First-principles data

| formula | symmetry | case | functional | remark | surface energy [J/m²] |
|---|---|---|---|---|---|
| AlCCr2 | #166 | (11-20) surface plane, 5.6 Å slab | HSE12s | doubtful: it includes the strain energy of another functional's geometry | 1.37 |
| AuPt | #65 | (100) surface plane, 9.7 Å slab | PET-MAD-S 1.6 (machine-learned potential) | - | 1.86 |
| Mn2B | Fddd | (010) surface, 5.3 Å film | r2SCAN+rVV10 | doubtful: it includes the strain energy of another functional's geometry | 2.68 |
| BaInTeO6 | P312 | (11-20) surface, 10.9 Å film | MS0 | doubtful: it includes the strain energy of another functional's geometry | 0.95 |
| La2IrPd | Fm-3m | (110) surface, 7.6 Å film | PET-OMAD-S (machine-learned potential) | - | 0.87 |
| TiNiAg | I4mm | (110) surface, 8.9 Å film | r²SCAN | - | 1.69 |
| Co4Ge4ScSn2 | #121 | (100) surface plane, 9.7 Å slab | r2SCAN+rVV10 | - | 1.74 |
| AgSbSe | #62 | (010) surface plane, 10.7 Å slab | HISS+SOC | doubtful: it includes the strain energy of another functional's geometry | 0.45 |
| WSb2S | C2/m | (110) surface, 6.3 Å film | r²SCAN | - | 0.88 |
| AlGeSc | #63 | (010) surface plane, 9.8 Å slab | HSE06 | doubtful: it includes the strain energy of another functional's geometry | 1.35 |
| AuIn2Pd | #164 | (10-10) surface plane, 7.3 Å slab | PBEsol | - | 0.81 |
| Li2TlMnBr6 | P-1 | (100) surface, 15.6 Å film | r²SCAN | - | 0.14 |
| CoCuPt | #99 | (110) surface plane, 5.7 Å slab | PBEsol | - | 2.28 |
| IPSrZr | #160 | (11-20) surface plane, 4.0 Å slab | PBEsol | - | 0.75 |
| ordered Hf0.5Ti1.5Pd | #99 | (110) surface plane, 8.8 Å slab | r2SCAN+rVV10 | - | 2.30 |
| FNTh | #166 | (10-10) surface plane, 3.4 Å slab | HSE06 | - | 1.23 |
| AgF6K | #166 | (11-20) surface plane, 7.7 Å slab | mBEEF | doubtful: it includes the strain energy of another functional's geometry | 0.14 |
| ordered PbSe0.8Te0.2 | #139 | (001) surface plane, 15.4 Å slab | r2SCAN+SOC | doubtful: it includes the strain energy of another functional's geometry | 0.21 |
| Al3AsGaN3 | #156 | (11-20) surface plane, 6.5 Å slab | PET-OMAD-S (machine-learned potential) | - | 0.85 |
| PdPtSi4 | #166 | (11-20) surface plane, 8.2 Å slab | HSE06 | doubtful: it includes the strain energy of another functional's geometry | 0.89 |
| Nb2Si6Ta | #21 | (001) surface plane, 6.6 Å slab | PBEsol | - | 2.48 |
| Co3HfZr2 | #164 | (10-10) surface plane, 3.8 Å slab | SevenNet-l3i5 (machine-learned potential) | - | 1.61 |
| Zr2ZnSi | Amm2 | (010) surface, 5.7 Å film | rev-vdW-DF2 | doubtful: it includes the strain energy of another functional's geometry | 2.29 |
| As3Ga3InP | #160 | (11-20) surface plane, 6.1 Å slab | HSE06 | - | 0.66 |